Computed values

r²SCAN predicts that an O atom (bonded to 2 Ga and 1 Zn; 2.24 Å from the defect) at interstitial H (charge +1; as a hydroxyl; nearest metals Ga at 2.4 Å, Zn at 2.7 Å, Zn at 2.9 Å, Zn at 2.9 Å and Ga at 3.1 Å) in amorphous InGaZnO4 with a low mass density of 5.24 g cm⁻³ (remark: not checked against measurements; a learned potential made the glass; without the cell's charged background, about 0.2 eV higher per unit of positive charge; with the core hole its sign may differ) has an initial-state O 1s binding-energy shift (relative to its element's mean in the defect-free film) of 0.27 eV and an initial-state O 1s binding-energy shift (relative to the same atom without the defect) of 0.14 eV.